compound & system & theory & remark & ¹¹⁵In isotropic hyperfine coupling constant [MHz] & principal value of A(¹¹⁵In) with the smallest magnitude [MHz] & intermediate-magnitude principal value of the ¹¹⁵In hyperfine tensor [MHz] & principal value of A(¹¹⁵In) with the largest magnitude [MHz] \\
\hline
non-crystalline InGaZnO$_{4}$ & In atom (neighbours O at 2.07, 2.11, 2.12, 2.15 and 2.24 Å; nearest metal Zn at 3.02 Å; 4.77 Å from the defect) at an O vacancy (charge +1; the missing O was bonded to 1 In and 3 Ga; nearest metals Ga at 2.0 Å, Ga at 2.3 Å, Ga at 2.4 Å, In at 2.5 Å and Ga at 3.7 Å) & HSE06 on r²SCAN geometries & not checked against measurements; a learned potential made the glass; it may ionize in a larger cell; this method's Ga and In couplings were 30 to 70% too small in two measured radicals; the isotropic part lacks core polarization; this form is never the stable one in HSE06 & 279 & 277 & 277 & 285 \\